DFT results

According to WC, TaNb3As4 (space group P21/m) (3 GPa) has a DOS within ~0.4 eV of E_F of 0.534 states/eV per atom.
According to r²SCAN+rVV10, TiNi4Zn2Ge (space group Immm) has a DOS within ~0.4 eV of E_F of 0.504 states/eV per atom and an E_rel (reference: P4/mmm ordering, 100% unlike pairs) of -6.037 meV/atom.
According to GGA-PBEsol, Pt5Ni7 (space group P2) has a DOS within ~0.4 eV of E_F of 1.468 states/eV per atom, a spin polarisation in the vicinity of the Fermi level of -46.13 % and a highest spin magnetic moment among all atomic sites of 0.785 μB.
According to GGA-PBEsol, TiN (space group Pm-3m) has a DOS within ~0.4 eV of E_F of 0.790 states/eV per atom and an energy relative to the WC-type phase of 752.8 meV/atom.
At the LDA+U level, Ba3SrFe2Se9 (space group P3m1) (remark: not the ground state) shows a DOS within ~0.4 eV of E_F of 0.461 states/eV per atom and a highest spin magnetic moment among all atomic sites of 3.484 μB.
According to r²SCAN, BaNi2Zn3 (space group Cmcm) has a DOS within ~0.4 eV of E_F of 0.549 states/eV per atom.
At the r²SCAN level, CoPt4Cu3 (space group I4/mmm) shows a DOS within ~0.4 eV of E_F of 0.677 states/eV per atom, a G_H of 72.72 GPa, a Hill-averaged Young's modulus of 196.2 GPa, a highest spin magnetic moment among all atomic sites of 2.369 μB, a Poisson's ratio (Voigt–Reuss–Hill average) of 0.349 and a longitudinal wave speed c_L in a polycrystal of 4.448 km s⁻¹.
At the r²SCAN level, Mg2Mo4NiRh5 (space group I4/mmm) (under biaxial strain of +2% in the (001) plane) shows a DOS within ~0.4 eV of E_F of 0.692 states/eV per atom and a mean in-plane stress (negative in compression) of 6.043 GPa.
At the AM05 level, ZrTaCSn (space group P3m1) shows a DOS within ~0.4 eV of E_F of 0.449 states/eV per atom.
According to rev-vdW-DF2, InGa6N4As3 (space group R3m) (under biaxial strain of -0.5% in the (0001) plane) has a DOS within ~0.4 eV of E_F of 0.114 states/eV per atom.
According to WC, CoNi5S8 (space group F-43m) ([110] axis strained uniaxially by +2.4%) has a DOS within ~0.4 eV of E_F of 0.601 states/eV per atom.
According to HSE12s, Pd4In3 (space group R-3) ([1-100] axis strained uniaxially by +1.5%) has a DOS within ~0.4 eV of E_F of 0.284 states/eV per atom.
At the r²SCAN level, Rh4Ir6NiRu (space group P-1) shows a DOS within ~0.4 eV of E_F of 1.101 states/eV per atom.
At the r²SCAN level, NaBaCdSb (space group P4/nmm) shows a DOS within ~0.4 eV of E_F of 0.453 states/eV per atom and an energy relative to the ordered F-43m structure of 144.6 meV/atom.
According to HSE, Ta2Ir5RuGe4 (space group I4/mmm) (in the unit cell of Ta2Ir5RuSi4) (remark: doubtful) has a DOS within ~0.4 eV of E_F of 0.255 states/eV per atom.
According to SOGGA, La4In3 (space group R-3) has a DOS within ~0.4 eV of E_F of 1.006 states/eV per atom.
At the WC level, Lu9ZnGa2 (space group Cmmm) shows a DOS within ~0.4 eV of E_F of 0.997 states/eV per atom.
According to r²SCAN, MoAu4 (space group C2/m) (in the unit cell of CrAu4) has a DOS within ~0.4 eV of E_F of 0.539 states/eV per atom and a highest spin magnetic moment among all atomic sites of 2.134 μB.
At the GGA-PBEsol level, CeAu4ZnGa (space group P4/nmm) shows a DOS within ~0.4 eV of E_F of 1.577 states/eV per atom, a spin polarisation in the vicinity of the Fermi level of 38.07 %, a highest spin magnetic moment among all atomic sites of 0.442 μB and an energy relative to the ordered I-4m2 structure of -1.208 meV/atom.
At the r²SCAN level, Zr3Ru4Ge4 (space group Immm) shows a DOS within ~0.4 eV of E_F of 0.634 states/eV per atom.
According to LDA, Zr4S2Se5Te (space group P3m1) (under biaxial strain of -1.5% in the (0001) plane) has a DOS within ~0.4 eV of E_F of 0.212 states/eV per atom.
At the HISS level, Sr6LiMgIn4 (space group C2/m) ([100] axis strained uniaxially by -0.5%) shows a DOS within ~0.4 eV of E_F of 0.590 states/eV per atom.
At the GGA-PBEsol level, BaCoC2O6 (space group R-3m) (antiferromagnetic order between adjacent (0001) planes) shows a DOS within ~0.4 eV of E_F of 0.329 states/eV per atom, a highest spin magnetic moment among all atomic sites of 2.537 μB and a relative energy (reference: run with ferromagnetic initial moments) of 0.68 meV per Co atom.
At the GGA-PBEsol level, PtV (space group P4/mmm) shows a DOS within ~0.4 eV of E_F of 0.826 states/eV per atom.
According to rVV10, C8H6N2O2Te4 (space group P-1) has a DOS within ~0.4 eV of E_F of 0.105 states/eV per atom.
At the GGA-PBEsol level, Mn4Co8ZnIn3 (space group Pm-3m) ((110) plane strained biaxially by +1%, remaining dimensions unchanged) shows a DOS within ~0.4 eV of E_F of 1.057 states/eV per atom, a spin polarisation in the vicinity of the Fermi level of 19.64 %, a highest spin magnetic moment among all atomic sites of 3.228 μB, an energy relative to the unstrained structure of 3.387 meV/atom and a mean in-plane stress (negative in compression) of 4.144 GPa.
At the r²SCAN+D3(BJ) level, ScInSeTe2 (space group R-3m) (R-3m configuration, 0% heteroatomic pairs) shows a DOS within ~0.4 eV of E_F of 0.176 states/eV per atom.
According to r²SCAN, NiVO4 (space group P2/c) (uniaxial strain ∥ [010]: -2.25%, transverse dimensions constant) has a DOS within ~0.4 eV of E_F of 0.270 states/eV per atom, a spin polarisation in the vicinity of the Fermi level of 84.00 %, a highest spin magnetic moment among all atomic sites of 0.876 μB, an energy relative to the unstrained structure of 5.190 meV/atom and a uniaxial stress σ (positive in tension) of -7.905 GPa.
According to r²SCAN+rVV10, V2MoWS8 (space group Pmm2) (in the unit cell of Ta2MoWS8) has a DOS within ~0.4 eV of E_F of 0.479 states/eV per atom.
At the SOGGA level, AgAlSe2 (space group Amm2) shows a DOS within ~0.4 eV of E_F of 0.174 states/eV per atom.
At the GGA-PBEsol level, Ni5Co2SiGe3 (space group P3m1) shows a DOS within ~0.4 eV of E_F of 0.662 states/eV per atom.
According to rev-vdW-DF2, TiReS4 (space group P-3m1) (2 GPa) has a DOS within ~0.4 eV of E_F of 0.644 states/eV per atom, a spin polarisation in the vicinity of the Fermi level of 7.74 % and a highest spin magnetic moment among all atomic sites of 0.395 μB.